reaction Al(C2H5)(acac)* → Al(C2H5)* + acac* on Al-terminated Ni2Al3(10-11), acac: acetylacetonate; r2SCAN+rVV10//rev-vdW-DF2 (remark: this method puts whole depositions too far uphill); ΔE of reaction with adsorbates at infinite separation: 0.19 eV
reaction cyclo[C(CH3)CH2CH2CHCH]* → MeCpH* + H* on Si-terminated ZrSi2(021) (axes c < a < b), MeCpH: 1-methylcyclopentadiene; harmonic transition-state theory on RPBE//rev-vdW-DF2; base-10 logarithm of the forward reaction rate constant in s⁻¹ at 200 °C: 0.2; base-10 logarithm of the forward reaction rate constant in s⁻¹ at 300 °C: 2.4; base-10 logarithm of the forward reaction rate constant in s⁻¹ at 400 °C: 4.0; log10 of the reverse rate constant in s⁻¹ at 300 °C, per site at unit coverages: 4.3